With r2SCAN, we obtain for LaRuZn<sub>11</sub> (C2/m, monoclinic) a bare intraband plasma frequency ħω_p of 3.97 eV, a minimum Drude plasma frequency over polarization directions of 3.19 eV, a lowest bulk plasmon energy of 12.80 eV, a plasmonic quality factor −ε<sub>1</sub>/ε<sub>2</sub> at 633 nm of 0.10, a percentage of solar radiation absorbed by an opaque slab of 36 % and a luminous transmittance T<sub>lum</sub> for a 10 nm thin film of 18 %. With r2SCAN, we obtain for La<sub>3</sub>Pd<sub>2</sub>Au (R-3c, rhombohedral) a bare intraband plasma frequency ħω_p of 2.61 eV, a minimum Drude plasma frequency over polarization directions of 2.30 eV, a lowest bulk plasmon energy of 10.93 eV, a plasmonic quality factor −ε<sub>1</sub>/ε<sub>2</sub> at 633 nm of 0.59, a percentage of solar radiation absorbed by an opaque slab of 42 % and a luminous transmittance T<sub>lum</sub> for a 10 nm thin film of 37 %. Calculations on Sc2Re3Al (P63/mmc) with r2SCAN yield a bare intraband plasma frequency ħω_p of 4.40 eV, a minimum Drude plasma frequency over polarization directions of 3.58 eV, a lowest bulk plasmon energy of 19.48 eV, a percentage of solar radiation absorbed by an opaque slab of 42 %, a luminous transmittance T<sub>lum</sub> for a 10 nm thin film of 15 % and a width of the energy range where the principal components of Re ε differ in sign of 0.00 eV. With r2SCAN, we obtain for Lu2Au (Pnma) a bare intraband plasma frequency ħω_p of 2.26 eV, a minimum Drude plasma frequency over polarization directions of 1.81 eV, a lowest bulk plasmon energy of 13.86 eV, a percentage of solar radiation absorbed by an opaque slab of 47 %, a luminous transmittance T<sub>lum</sub> for a 10 nm thin film of 27 % and a width of the energy range where the principal components of Re ε differ in sign of 0.00 eV.